First-principles data

crystal, space group, system, theory, remark, result
ionization of [Fe(OH)(H₂O)₅]²⁺ in water to H⁺ and the conjugate base [Fe(OH)₂(H₂O)₄]⁺, -, -, LC-ωPBE-D3(BJ)/SMD//B3LYP-D4 with no outer waters and a literature proton hydration energy, the same calculation in ωB97M-V/SMD missed its lab check; the method's mean absolute error on like measurements is 4.1 log units, pKa at 25 °C 2.3
Ag_Ti substitutional defect in amorphous Ti₄₂C₁₇N₄₁, -, site-averaged, RPBE on r2SCAN geometries, not checked against measurements; a learned potential made the glass; only 1 site gave a value; sites were chosen for an easy hop of the host's atom, barrier to hop into a neighbouring Ti vacancy 0.34 eV
4H-SiC, "P6₃mc, #186", "complex of substitutional F on the C site and substitutional P on the C site, 4H structure, charge state 0, defect point group C1", HSE06 at r2SCAN's lattice, the structure may be metastable in r2SCAN, bond length F-Si (at the defect) 1.596 Å
CH3I adsorbed on Al-terminated Al3Ti(110), -, -, detailed balance with unit sticking on r2SCAN+rVV10//rev-vdW-DF2, the same calculation in rev-vdW-DF2 missed its lab check on binding energies, log10 of the desorption rate constant in s⁻¹ (200 °C) 10.6; log10 of the desorption rate constant in s⁻¹ (300 °C) 11.2; log10 of the desorption rate constant in s⁻¹ (400 °C) 11.7